DFT results

PBEsol (partly with r2SCAN force constants) + T-matrix and Boltzmann transport gives Mn_Si in 4H-carborundum (P63mc) (4H polytype, quasi-cubic Si site, q = -1, spin moment 4 μB, without phonon-carrier scattering, isotropic average) (remark: the same calculation in r2SCAN missed its lab check on dopants that give free carriers; the defect's scattering is probably a little low; leaves out scattering by the defect's spin or reorientation; rough, as its electronic state depends on the k-points; rough, as an atom is too loosely held to be harmonic; sensitive to a small gap between the defect's levels) a kL (300 K, defect conc. 1e17 cm⁻³) of 422 W/(m·K), a κL at 300 K with 1 × 10¹⁸ defects/cm³ of 393 W/(m·K), a κ_lat(300 K) at a defect concentration of 1×10¹⁹ cm⁻³ of 261 W/(m·K) and a κ_latt(300 K) at a defect concentration of 1×10²⁰ cm⁻³ of 84.7 W/(m·K).